Computed values

Cs2KTlCl6 [Fm-3m, #225] / r²SCAN+rVV10 / Tl–Cl nearest-neighbor distance 2.58 Å / K–Cl nearest-neighbor distance 2.91 Å / Cs–Cl nearest-neighbor distance 3.89 Å
C4H5O3F3 [C2, #5] / r²SCAN+rVV10 / H–O nearest-neighbor distance 0.98 Å / C–H nearest-neighbor distance 1.09 Å / C–O nearest-neighbor distance 1.22 Å / C–F nearest-neighbor distance 1.34 Å
Ba3AgAu2 [Cmmm, #65] / r²SCAN / Ba–Au nearest-neighbor distance 3.42 Å / Ba–Ag nearest-neighbor distance 3.47 Å
Li2CdIrF8 [Cmmm, #65] / r²SCAN / Ir–F nearest-neighbor distance 1.91 Å / Li–F nearest-neighbor distance 1.93 Å / Cd–F nearest-neighbor distance 2.11 Å